Li2CS3 (space group C2/m) by SevenNet-0 (machine-learned potential) => V/N 19 Å3/atom
SnSi3 (space group P3m1), at 6 GPa by DFT (PBEsol) => V/N 22 Å3/atom
Cd2STe (space group P3m1) by MS2 => V/N 30 Å3/atom
NbZrSn2O8 (space group P-4m2) by DFT (PBEsol) => V/N 11 Å3/atom